DFT results

Ta(NtBu)(NEt2)3 adsorbed on bare hexagonal La2O3(0001) (coverage 0.62 × 10¹⁴ cm⁻², molecular state) was studied in r²SCAN+rVV10, where its d_min(N_ads-La_surf) equals 2.72 Å, its d_min(Ta_ads-O_surf) equals 2.00 Å, its largest change in Ta-N bond length on adsorption equals 0.163 Å, its largest change in C-N bond length on adsorption equals 0.024 Å and its largest change in C-H bond length on adsorption equals -0.014 Å.